low-cristobalite SiO2(101) carrying 4.9 Si-H moieties per nm², MoOCl4 adsorbed, 1.63 nm² cell
functional: optB88-vdW//r²SCAN+rVV10
remark: not checked against measurements
molecular E_ads, negative for exothermic adsorption: -0.63 eV

bare Ru(0001), NH3 adsorbed on a full inhibitor layer of acetylacetone (enol) (bound by Hacac → C5H7O2* + ½ H2; 2.5 per nm²), 1.57 nm² cell
functional: r²SCAN+rVV10
remark: this method missed its lab check on layers' densities and losses
molecular E_ads, negative for exothermic adsorption: -0.83 eV

amorphous Al2O3 with 7.2 OH/nm², MoOF4 adsorbed on a full inhibitor layer of bis(dimethylamino)dimethylsilane (bound by SiMe2(NMe2)2 + H* → SiC4H12N* + C2H7N; 1.8 per nm²), 1.11 nm² cell
functional: rev-vdW-DF2//r²SCAN+rVV10
remark: not checked against measurements; includes a rearrangement of the surface; one patch of a glass that a learned potential made; the slab has a lower form
molecular E_ads, negative for exothermic adsorption: -1.07 eV

bare W(110) surface, (cyclopentadienyl)tris(dimethylamido)hafnium adsorbed on a full inhibitor layer of HCOOH (bound by HCOOH → CHO2* + ½ H2; 7.4 per nm²), less one molecule per cell,, 1.48 nm² cell
functional: r²SCAN+rVV10
remark: not checked against measurements
molecular E_ads, negative for exothermic adsorption: -1.04 eV

bare Mo(110), p-toluidine adsorbed, 1.12 nm² cell
functional: r²SCAN+rVV10
molecular E_ads, negative for exothermic adsorption: -3.55 eV

β-Si3N4(0001) with 6.0 OH and 6.0 NH per nm², tricarbonyl(trimethylenemethane)ruthenium adsorbed on a full inhibitor layer of (dimethylamino)trimethylsilane (bound by SiMe3(NMe2) + H* → SiC3H9* + C2H7N; 2.0 per nm²), less one molecule per cell,, 1.50 nm² cell
functional: r²SCAN+rVV10
remark: not checked against measurements; the slab has a lower form
molecular E_ads, negative for exothermic adsorption: -0.70 eV

bare Cu(111), bis(hexafluoroacetylacetonato)copper adsorbed, 1.48 nm² cell
functional: rev-vdW-DF2//r²SCAN+rVV10
remark: this method missed its lab check on desorption; a lower, reacted state exists; the adsorbed molecule has a nearly broken bond
molecular E_ads, negative for exothermic adsorption: -1.36 eV

bare TiN(100) surface, RuO4 adsorbed on a full inhibitor layer of ethanol (bound by EtOH → C2H5O* + ½ H2; 6.7 per nm²), 1.78 nm² cell
functional: rev-vdW-DF2//r²SCAN+rVV10
remark: not checked against measurements; its electronic state is in doubt; the adsorbed precursor is ionized, so this holds only at about one per cell
molecular E_ads, negative for exothermic adsorption: -0.93 eV